Crystal; Case; Theory; Remark; Initial-state part of the I 3d5/2 shift (relative to I bonded to Ti in gaseous titanium tetraiodide) [eV]
bare Si(100), with buckled dimers (p(2×2)); "I atom (in I3Ti; bonded to Ti) of reacted TiI4 (split into I3Ti (on Si) and I (on Si)), coverage 0.85 per nm²"; r²SCAN ΔSCF on r²SCAN+rVV10 geometries; "not checked against measurements; other products may be lower"; 0.13